Simulation summary

Task: estimate the PBEsol result for Ge2Si2C (space group Imm2).
Answer: density of states within about 0.2 eV of the Fermi energy 0.125 states/eV per atom

Task: estimate the LDA result for trigonal NbIr2Cu3Al2 (space group P3m1, No. 156).
Answer: density of states within about 0.2 eV of the Fermi energy 0.516 states/eV per atom

Task: estimate the r2SCAN result for orthorhombic Zr2CoNi3Ge3 (space group Amm2, No. 38) (+2% (001) biaxial strain).
Answer: density of states within about 0.2 eV of the Fermi energy 0.682 states/eV per atom, E_strain 11.65 meV per atom and average in-plane stress (tensile positive) 6.285 GPa

Q: What does LDA (VWN) give for NiAs-type aluminum arsenide?
A: The density of states within about 0.2 eV of the Fermi energy is 0.207 states/eV per atom and the average v_F is 6.683 10⁵ m/s.

Q: What does r2SCAN give for orthorhombic ScNiAl2 (space group Cmcm, No. 63) (under uniaxial strain of +3.6% in the [100] direction, other dimensions fixed)?
A: The density of states within about 0.2 eV of the Fermi energy is 0.430 states/eV per atom, the E_strain is 12.12 meV per atom and the applied uniaxial stress (σ > 0 for tension) is 6.738 GPa.

Q: What does r2SCAN give for Hf3Cu (space group Pm-3m) (remark: doubtful)?
A: The density of states within about 0.2 eV of the Fermi energy is 1.359 states/eV per atom and the average v_F is 2.307 10⁵ m/s.

Q: What does OFR2 give for monoclinic PbCdSSe (space group P2/m, No. 10)?
A: The density of states within about 0.2 eV of the Fermi energy is 0.134 states/eV per atom.

Task: estimate the r2SCAN result for monoclinic Ag2PdSn (space group P21/m, No. 11) (shear strain of +1.5% between the [010] and [100] directions).
Answer: density of states within about 0.2 eV of the Fermi energy 0.334 states/eV per atom, E_strain 0.106 meV per atom and shear stress τ 0.148 GPa

Task: estimate the r2SCAN+rVV10 result for rhombohedral SnIn2Se4 (space group R-3m, No. 166).
Answer: density of states within about 0.2 eV of the Fermi energy 0.075 states/eV per atom

Task: estimate the r2SCAN result for orthorhombic Mn5Fe (space group Amm2, No. 38).
Answer: density of states within about 0.2 eV of the Fermi energy 1.192 states/eV per atom

Task: estimate the OFR2 result for BaBiO3 (space group Pm-3m).
Answer: density of states within about 0.2 eV of the Fermi energy 0.161 states/eV per atom

Q: What does r2SCAN+rVV10 give for hexagonal FeSn8 (space group P-62m, No. 189)?
A: The density of states within about 0.2 eV of the Fermi energy is 0.616 states/eV per atom.

Q: What does WC give for tetragonal Ta4Mn (space group I4/m, No. 87)?
A: The density of states within about 0.2 eV of the Fermi energy is 0.857 states/eV per atom.

Task: estimate the PBEsol result for tetragonal TaRh2Al (space group P4/mmm, No. 123) (under uniaxial strain of -3% in the [110] direction, other dimensions fixed).
Answer: density of states within about 0.2 eV of the Fermi energy 0.476 states/eV per atom, average v_F 6.258 10⁵ m/s, E_strain 15.07 meV per atom and applied uniaxial stress (σ > 0 for tension) -11.73 GPa

Q: What does TPSS give for L10 AuCu (uniaxial strain ∥ [110]: +0.8%)?
A: The density of states within about 0.2 eV of the Fermi energy is 0.302 states/eV per atom, the E_strain is 0.198 meV per atom and the applied uniaxial stress (σ > 0 for tension) is 0.681 GPa.

Task: estimate the PBEsol result for Co2In3Ni2 (space group R3m).
Answer: density of states within about 0.2 eV of the Fermi energy 1.177 states/eV per atom, spin polarization near E_F -60.27 % and largest single-site spin moment (m_max) 1.660 Bohr magnetons